formula	symmetry	system	functional	electronic DOS in a window of about ±0.4 eV centered on the Fermi energy [states/eV per atom]
HfV5N6	P-6m2	on the lattice of HfNb5N6	DFT-r2SCAN	0.505